Formula, Space group, Theory, Lowest ω_opt(Γ) (< 0 if imaginary) [cm^-1]
ZnCd3Mg2Se6, P-4m2, DFT-PBEsol, 31.62
Zn2HgMgO4, P3m1, DFT-PBEsol, 20.62